Simulation summary

r2SCAN meta-GGA gives the (001) surface of Y2Ti2Ge2N [I4/mmm] (ending in Y over Ge) a change in distance of the outermost Y atoms from the slab midplane on relaxation of -0.10 angstrom.
r2SCAN meta-GGA predicts that the (301) surface of Hf5N2 [C2/c] (ending in Hf5N2 over Hf5N2) has a surface energy σ of 2.4 J/m^2.
r2SCAN with HSE06 band edges gives Cl on S's site in NaS2 [I-42d] (site 16e at 0.03 0.25 0.3) (remark: further charges may be stable) an unpaired electron count at charge 0 of 1 and an unpaired electron count at charge -1 of 0.00.
PBE0 gives Fe on Ga's site next to S on O's site in beta-Ga2O3 [C2/m] (remark: Fe_Ga–S_O(+4) may not be converged; S_O(+4) may not be converged; the host may rearrange around S_O(+4)) a pair binding energy for Fe$_\text{Ga}^{0}$ + S$_\text{O}^{4+}$ -> (Fe$_\text{Ga}$-S$_\text{O}$)$^{4+}$ (positive if bound) of 0.06 eV.
r2SCAN meta-GGA gives the (110) face of SrRuO$_{3}$ (SRO) [C222$_{1}$] (top layer Sr, then O) a surface energy σ of 0.9 J/m^2.
HSE06 hybrid DFT predicts that the (10-10) surface of hexagonal Y2O2S [P-3m1] (ending in half a plane of S over YO, from the bulk band edges) has a valence band maximum below the vacuum level of 6.6 eV.
r2SCAN with HSE06 band edges gives Si on S's site in tetragonal SiS2 [I-42d] (remark: further charges may be stable) an unpaired electron count at charge +4 of 0.00, an unpaired electron count at charge +2 of 0.00, an unpaired electron count at charge +1 of 1, an unpaired electron count at charge 0 of 0.00, an unpaired electron count at charge -1 of 1 and an unpaired electron count at charge -2 of 0.00.
r2SCAN meta-GGA gives Sr$_{2}$Fe$_{2}$OSe$_{2}$F$_{2}$ (101) [I4/mmm] (top layer a half layer of Fe, then Se) a Fe magnetic moment (topmost sites, within atomic spheres) of 2.91 Bohr magnetons.